Calculated properties

Within r²SCAN+rVV10, a shorted capacitor of wurtzite GaN (0001) between IrO2-ended SrIrO3(001) electrodes (8 cation planes thick, cubic perovskite SrIrO3 strained to fit the film, single domain, at the interface that the polarization points away from) (remark: not checked against measurements; an electrode reconstructed; an interface reacted) is found to have an areal density of N-N bonds of 1.3 per nm², a shortest length of N-N bonds of 1.40 Å and a mean length of N-N bonds of 1.40 Å.